DFT results

OH-terminated α-cristobalite SiO2(101) with 4.9 single Si-OH groups per nm², band of the C-O stretch of O bonded to C and Hf (mixed with the rock of CH3 bonded to C; the higher in wavenumber of 2 such; one mode per cell) at the reacting site after the step O-H* + Hf(OiPr)4 → O-Hf(OiPr)3* + iPrOH, slab model with a cell area of 1.6 nm² | DFT-PBEsol (remark: another conformer than in r2SCAN+rVV10; the product may have lower forms) | average interatomic distance in the bonds that stretch 1.413 Å
wurtzite GaN, silver interstitial, charge +2, spin 1/2, about Cs symmetry, nucleus: N with 4 Ga at 1.94 to 1.95 Å, 2.76 Å from the atom with the most spin | r2SCAN on HSE06 geometries (remark: in a test radical the isotropic part was over 25% off the all-electron value) | a_iso(¹⁴N) 8.51 MHz | dipolar hyperfine coupling T of ¹⁴N (A∥ = A_iso + 2T) 3.55 MHz
C in Fd-3m, No. 227, silver substitutional, charge -1, spin 1, about C3v symmetry, nucleus: Ag with 12 C at 1.89 to 2.57 Å, part of the defect and with the most spin | DD-PBE0 on HSE06 geometries | Voronoi spin population of the atom 0.404 electrons
zircon-type ZrSiO4, lanthanum-for-zirconium substitution, charge -1, atom: Si with 4 O at 1.61 to 1.63 Å, 3.1 Å from the defect | HSE06 ΔSCF on r2SCAN geometries (remark: such values missed their lab check; the frozen core may make Si's shifts 10 to 20% too large) | ΔBE(Si 2p) vs. defect-free bulk -0.46 eV
non-crystalline Ga2O3, Ga atom (bonded to 4 O at 1.84 to 1.90 Å) (the lower in coupling of 2 such), no defects, quench #7 | LAK on r2SCAN geometries (remark: such values missed their lab check; a learned potential made the glass; the sign means little, as η is near 1) | ⁷¹Ga quadrupolar coupling constant C_Q -14.7 MHz
bare Ir(111) surface, C atom (bonded to 2 H, N and C; C-N 1.47 Å, C-C 1.52 Å; one of 3 alike) of intact adsorbed Zr(NEtMe)4, 0.63 nm⁻² coverage | RPBE ΔSCF on r2SCAN+rVV10 geometries (remark: its lab check passed, but had no case like this) | BE(C 1s) relative to the Fermi edge with single-line experimental calibration 284.66 eV
bond-breaking step CH3OH* → CH3O* + H* on iodine-precovered molybdenum (110), 6.2 I nm⁻², periodic surface cell of 1.12 square nanometres | r2SCAN+rVV10//rev-vdW-DF2 (remark: not checked against measurements) | ΔE_rxn (species adsorbed separately) -1.50 eV
monoclinic HfO2 in P2_1/c, No. 14, iron interstitial, total magnetic moment 2 μB for q = 0 and 1 μB for q = -1 | DFT-r2SCAN (remark: such energies were too low in their lab check) | optical ionization energy (vertical) for electron detrapping from charge -1 1.37 eV